1. F6 Hg1 K1 Zn1 (P3̄1c, trigonal): r2SCAN meta-GGA average atomic basin volume of potassium from Bader analysis 21.0 Å3, average atomic basin volume of mercury from Bader analysis 17.2 Å3, average atomic basin volume of zinc from Bader analysis 8.2 Å3, average atomic basin volume of fluorine from Bader analysis 16.7 Å3
2. Co1 Sc6 Se5 (C2/m, monoclinic): r2SCAN meta-GGA Co 3d electron count per atom (filled states) 7.9, Co 3d-band center vs. E_F (occupied states) -1.98 eV, Sc 3d electron count per atom (filled states) 1.9, Sc 3d-band center vs. E_F (occupied states) -2.60 eV, Se 4p electron count per atom (filled states) 4.8, Se 4p-band center vs. E_F (occupied states) -4.48 eV